At the B3LYP-D4/C-PCM with no outer waters level, aqueous [Ru(C2H4NO2)(OH)(H2O)3] (octahedral, singlet, ligand bound by 1 amine N and 1 carboxyl O; ligand, in any protonation state: glycinate) shows a Ru–N(amine) bond length of 2.090 Å, a bond length r(Ru–O) to the ligand's carboxyl group of 2.091 Å, a Ru–O(hydroxide) bond distance of 2.080 Å, a shortest Ru–O_w bond distance of 2.180 Å and a longest Ru–water bond distance of 2.216 Å.